Cr3Si-type Mo₃Al was studied in PET-OMAD-S (machine-learned potential), where its formation energy from the elements equals -0.2 eV/atom.
Within PET-OMAD-S (machine-learned potential), Hf₃NbC₄ (space group Pm3̄m) is found to have a formation energy from the elements of -0.9 eV/atom.
TiCuAl2 (space group P4/mmm) was studied in PET-MAD-S 1.6 (machine-learned potential), where its formation energy from the elements equals -0.4 eV/atom.
Mg8SnSi3 (space group Pm-3m) was studied in GGA-PBEsol, where its formation energy from the elements equals -0.2 eV/atom.